Calculations on a free-standing (011) slab of monoclinic (P21/c) ZrO2 with 16 cation layers (pristine surface) with r²SCAN+rVV10 (remark: this method missed its lab check) yield a relative change in interlayer spacing from the bulk value for cation layers 1 and 2 (layer 1 at the surface, mean of the two faces) of -17.0 %, a relative change in interlayer spacing from the bulk value for cation layers 2 and 3 (layer 1 at the surface, mean of the two faces) of 5.8 %, a relative change in interlayer spacing from the bulk value for cation layers 3 and 4 (layer 1 at the surface, mean of the two faces) of -2.7 %, a relative change in interlayer spacing from the bulk value for cation layers 4 and 5 (layer 1 at the surface, mean of the two faces) of 0.9 %, a relative change in interlayer spacing from the bulk value for cation layers 5 and 6 (layer 1 at the surface, mean of the two faces) of -0.6 % and a relative change in interlayer spacing from the bulk value for cation layers 6 and 7 (layer 1 at the surface, mean of the two faces) of 0.2 %.
Calculations on interstitial H (H_i) diffusion in cubic tungsten mononitride (WN) (Pm-3m) with r²SCAN+rVV10 on rescaled r²SCAN geometries (remark: not checked against measurements) yield a migration barrier for 3D diffusion without ZPE correction of 1.84 eV and an Em for 3D diffusion (incl. r2SCAN ZPE) of 1.79 eV.
Calculations on a defect pair of C incorporated on the Si sublattice and a N monovacancy (C_Si–V_N) in beta-silicon nitride (charge 0, spin 1/2, on the N site with 3 Si at a mean 1.73 Å, about Cs symmetry, nucleus: Si with 4 N at 1.73 to 1.74 Å, 5.17 Å from the atom with the most spin, mean of 2 alike) with r²SCAN on HSE06 geometries (remark: the isotropic part lacks core polarization) yield an isotropic hyperfine interaction with the ²⁹Si nucleus of -6.48 MHz and a ²⁹Si dipolar hyperfine coupling T (A∥ = a_iso + 2T) of -0.40 MHz.
With harmonic transition-state theory on RPBE//rev-vdW-DF2, we obtain for the reaction of adsorbed NH with adsorbed O to form adsorbed OH and adsorbed N on molybdenum (321) a log10 of the forward rate coefficient in s⁻¹ per surface site at 200 °C, for unit coverages of the reactants of 4.1, a log10 of the forward rate coefficient in s⁻¹ per surface site at 300 °C, for unit coverages of the reactants of 5.6, a log10 of the forward rate coefficient in s⁻¹ per surface site at 400 °C, for unit coverages of the reactants of 6.7 and a log10 kb (s⁻¹ per site, unit coverages) at 300 °C of 8.6.